| Compound | Symmetry | Case | Method | Atomic volume [Å³ per atom] |
|---|---|---|---|---|
| AlCo2CuO4 | #12 | +2% biaxial strain in the (001) plane | GGA-PBE | 10.5 |
| AlGa2P3 | #119 | - | GFN1-xTB (tight binding) | 22.1 |
| Ge2ZrSnO6 | R3m | +1% biaxial strain in the (10-10) plane | MACE-MPA-0 (machine-learned potential) | 14.8 |
| TiZr2HfO8 | #121 | -3% uniaxial strain along [100] | r²SCAN | 10.8 |
| ZnSiN2 | P-6m2 | at 3 GPa | rev-vdW-DF2 | 11.5 |
| TiOHCl | Pmm2 | - | GGA-PBEsol | 12.0 |
| Ag3InO2 | #166 | - | GGA-PBEsol | 18.3 |
| Al7Co | #47 | +1% biaxial strain in the (001) plane | LDA | 14.4 |